Al2InN3 (space group P-3m1) by DFT-PBEsol -> elastic constant C33 530.5 GPa, elastic constant C44 137.8 GPa, Poisson's ratio (Hill average) 0.225, longitudinal speed of sound in a polycrystal 8.498 km/s, transverse speed of sound in a polycrystal 5.062 km/s, elastic Debye temperature 782.3 K
delafossite CuScO2 (space group R-3m) by DFT-PBEsol (remark: without LO-TO splitting) -> highest zone-center phonon 693 cm⁻¹
2H-SiC (space group P6_3mc), uniaxial strain ε = +1.2% along [0001] by Vashishta (force field) -> energy relative to the unstrained cell 1.371 meV/atom, uniaxial stress, positive in tension 3.628 GPa
ordered Mg0.5Zn0.5S0.5Se0.5 (space group Pmm2), +2.4% biaxial strain parallel to (010) by DFT-PBE -> electron effective mass 0.17 electron masses